SrAg4Zn (P-6m2), +2% biaxial strain in the (0001) plane / DFT-HSE06 / mean atomic volume: 22.3 Å³/atom
Cs2TiF2Cl4 (C2/m) / DFT-PBEsol / ΔHf: -2.37 eV atom⁻¹
Mg3RuPd2Sn3 (P-62m) / HSE12s / calculated VBM–CBM gap: 0.00 eV
Mg4Mo2N (I4/mmm) / DFT-PBEsol / frequency of the lowest Γ-point optical mode (negative values denote imaginary frequencies): -141.3 cm-1